First-principles data

formula; space group; system; theory; remark; result
pseudomorphic Si₀.₅Ge₀.₅ layer on the Si(001) substrate; -; "Ge atom (bonded to 1 Si at 2.40 Å and 2 Ge at 2.46 to 2.51 Å; 3.5 Å from the defect's centre; 3.2 Å into the Si0.5Ge0.5 from the interface) at a Ge vacancy (charge -2; 0.7 Å into the Si0.5Ge0.5 from the interface) in a stack"; r²SCAN ΔSCF on HSE06 geometries; "atoms' shifts narrowly missed their lab check; one small model of the interface"; Ge 2p CLS vs. the mean BE in the defect-free Si₀.₅Ge₀.₅ interior -0.92 eV
wurtzite AlN; P63mc; Ge on Al's site next to O on N's site, charge -2, atom: Ge with 3 N at 2.11 to 2.52 Å and 2 Al at 2.70 Å, part of the defect; r²SCAN ΔSCF; such values missed their lab check; "Ge 2p XPS chemical shift vs. Ge on the Al site (q = +1) -4.66 eV; initial-state Ge 2p binding-energy shift with respect to the Ge_Al defect with charge +1 -4.07 eV; Ge 2p XPS shift due to final-state effects (referenced to germanium substituting for aluminum in the +1 charge state) -0.59 eV"
diamond-cubic Ge; Fd3̄m; substitutional Ir (Ir_Ge), at the measured lattice, charge -1, atom: Ge with 1 Ir at 2.35 Å and 3 Ge at 2.44 to 2.49 Å, 2.3 Å from the defect; PBEsol ΔSCF on r²SCAN geometries; "such values missed their lab check; the ground state's spin is unsure; one k-point can split like atoms by about 0.3 eV; less sure, as charge may have moved towards the hole"; Ge 2p XPS chemical shift relative to the defect-free host -0.42 eV